Within r2SCAN+rVV10, rhombohedral cesium niobium oxide CsNb3O6 (R-3c) is found to have a computed energy band gap of 0.22 eV.

tetragonal Al2 Cs1 N3 Sc8 Te2 (P4/mmm) was studied in r2SCAN meta-GGA, where its magnetic moment equals 0.00 μB per atom.

The (110) surface of MoIn26P27 (F-43m) was studied in r2SCAN+rVV10, where its IP equals 4.42 eV.

Within r2SCAN meta-GGA, cubic tantalum cobalt silicide Ta3Co2Si(311) surface (Fd-3m) is found to have a γ_surf of 2.92 J m⁻².